{"compound": "TiFeTe₄", "space_group": "P2/m, no. 10", "method": "rVV10", "mean atomic volume [Å³ per atom]": 26.4}
{"compound": "perovskite KMgF3", "space_group": "Pm-3m", "system": "+3% biaxial strain in the (001) plane", "method": "PBEsol", "density ρ [g cm⁻³]": 3.023, "average nearest-neighbor distance [Å]": 2.174, "shortest Mg–neighbor distance in the first coordination shell [Å]": 1.962, "longest Mg bond length in the first coordination shell [Å]": 2.053, "strain component in the direction normal to (001) [%]": -1.551, "expt.": "unstrained KMgF3 (Pm-3m): density = 3.2 g/cm³"}
{"compound": "BaFe2HfO6", "space_group": "P4/mmm", "system": "on the lattice of BaAl2HfO6", "method": "LDA", "calculated band gap [eV]": 0.00}
{"compound": "GaAl2PAs2", "space_group": "I-4m2", "system": "+3% biaxial strain in the (001) plane, other dimensions held", "method": "PBE0@PBE", "calculated lowest direct band-gap energy E_dir [eV]": 2.196}